Calculated properties

Compound	Case	Functional	Remark	Rising-edge energy at 0.25 Mb in the O K-edge absorption spectrum [eV]	Center of gravity of the O K-edge absorption from 528 to 548 eV [eV]	Oxygen K-edge absorption peak energy (1st of 2 peaks) [eV]	O K-edge absorption peak energy (2nd of 2 peaks) [eV]
a-InGaZnO4 obtained at a quenching rate of 3 K ps⁻¹	O atom (neighbours Zn at 1.98 Å (which has 4 O), In at 2.03 Å (4 O), In at 2.13 Å (6 O); 2.42 Å from the defect) at an O vacancy (charge +2; the missing O was bonded to 1 In, 1 Ga and 2 Zn; nearest metals Zn at 2.1 Å, Zn at 2.3 Å, In at 2.5 Å, Zn at 3.0 Å and Ga at 3.1 Å), broadening = 1 eV, energy calibrated to expt. ZnO peak	r2SCAN with a full core hole	such values missed their lab check; a learned potential made the glass; includes a lasting rearrangement of the glass	530.97	538.04	533.2	540.3